[DFT-r2SCAN] ordered Sc0.125Al0.875N (Cm, no. 8), Sb_Al, chemically ordered alloy, 2a site, 4 N neighbors, mean bond length 1.91 Å: Bader charge on Sb for defect charge state q = +2 = 2.36 e, Bader charge on Sb for defect charge state q = +1 = 1.83 e, Bader charge on Sb for defect charge state q = 0 = 1.47 e, Bader charge on Sb for defect charge state q = -1 = 0.95 e, Bader charge on Sb for defect charge state q = -2 = 0.41 e
[DFT-r2SCAN] 3C-SiC (F-43m), Sb on Si's site: Bader charge on Sb for defect charge state q = +1 = 1.76 e
[DFT-r2SCAN] baddeleyite (zirconia), Sb_Zr: Bader charge on Sb for defect charge state q = +1 = 3.06 e, Bader charge on Sb for defect charge state q = -1 = 2.08 e